{"formula": "YPd2Sn", "sg": "Fm-3m", "xc": "DFT (r2SCAN)", "single-axis rms displacement u_rms (Y, 0 K) [angstrom]": 0.041, "single-axis rms displacement u_rms (Pd, 0 K) [angstrom]": 0.052, "single-axis rms displacement u_rms (Sn, 0 K) [angstrom]": 0.038}